{"compound": "hafnium orthosilicate", "space_group": "No. 141", "system": "N_i", "method": "HSE06", "(5+/3+) level relative to the valence band maximum [eV]": 0.37, "(5+/3+) level's depth below the conduction band minimum [eV]": 6.87, "(0/1-) level relative to the valence band maximum [eV]": 3.07, "(0/1-) level's depth below the conduction band minimum [eV]": 4.17, "(1-/3-) level relative to the valence band maximum [eV]": 4.84, "(1-/3-) level's depth below the conduction band minimum [eV]": 2.39}
{"compound": "SrMg2S3", "space_group": "No. 164", "system": "Mg_Sr", "method": "r2SCAN with HSE06 band edges", "no. of unpaired e⁻ (charge +2)": 0.00, "no. of unpaired e⁻ (charge +1)": 1, "no. of unpaired e⁻ (charge 0)": 0.00}
{"compound": "Ag2ZrTe3", "space_group": "No. 12", "system": "(40-1) slab, Te termination above a half-occupied layer of Ag and Te", "method": "r2SCAN+rVV10", "direction-averaged surface stress (tensile positive) [N/m]": 0.2}
{"compound": "Ga2TeSe2", "space_group": "I41md", "system": "F on Se's site", "method": "HSE06", "(1+/1-) level relative to the valence band maximum [eV]": 1.37, "(1+/1-) level's depth below the conduction band minimum [eV]": 1.15}
{"compound": "LuRu3O9", "space_group": "No. 11", "system": "(001) slab, a half-occupied layer of Ru termination above O, from the bulk band edges", "method": "HSE06", "electron affinity (EA) [eV]": 6.28}
{"compound": "InSb2S4F", "space_group": "No. 12", "system": "(001) slab, S termination above In, from the bulk band edges", "method": "r2SCAN+rVV10", "ionization potential (IP) [eV]": 5.94}
{"compound": "alpha-magnesium orthosilicate", "system": "(100) slab, Mg termination above 2 O, from the bulk band edges", "method": "HSE06", "ionization potential (IP) [eV]": 6.67}
{"compound": "K2NiZr2F12·6H2O", "space_group": "No. 14", "system": "(001) slab, H termination above 2 F", "method": "r2SCAN+U", "m_loc of the uppermost Ni sites [μ_B]": 1.74}